Calculated properties

Bi5Cl12Ga3 [#167]
functional: r²SCAN shifted to the HSE06 gap+SOC
refractive index at long wavelengths: 2.26
electronic permittivity: 5.10
refractive index at 589 nm: 2.55
birefringence at long wavelengths: 0.172
birefringence at 589 nm: 0.269
onset of direct absorption at 1 per μm: 2.03 eV

Co4Cu3MgO12 [#204]
functional: r²SCAN+U
quadrupole coupling size (Mg): 0.295 MHz
highest NQR line (Mg): 0.088 MHz
field gradient Vzz (Co): -1.03 ×10²¹ V/m²
field gradient's asymmetry (Co): 0.50
quadrupole coupling size (Co): 10.5 MHz
highest NQR line (Co): 2.19 MHz